DFT results

HISS+SOC gives trigonal La2SSeH2 [P-3m1] a theoretical energy gap of 3.32 eV.

HSE06 predicts that hexagonal intermetallic BaLaCu4 [P6/mmm] has a mean atomic volume of 23.4 Å3/atom.